At the r2SCAN level, the ruthenium tantalum oxide RuTaO4 in No. 65 shows a mass density of 8.47 g/cm3, a formation energy with respect to competing phases of 114 meV/atom, a cohesive energy of 6.41 eV atom⁻¹ and an electronic density of states at the Fermi level N(EF) of 0.28 per eV per atom.